Calculated properties

At the PBEsol ΔSCF on r2SCAN+rVV10 geometries level, a surface Mo atom (bonded to O and 10 Mo, and to F of the adsorbate; 1.2 Å below the adsorbate-free surface's top heavy atom; one of 2 alike) beside reacted SiF4 (split into F3Si (on O) and F (on Mo)) on Mo(110), with half a layer of O in threefold hollows (2×1) (coverage 0.89 per nm²) (remark: its lab check passed, but had no case like this; other products may be lower) shows a Mo 3d5/2 core-electron binding energy (CEBE) from EF on a scale anchored to one measured line of 228.05 eV and a ΔBE(Mo 3d5/2) vs. the substrate peak of 0.15 eV.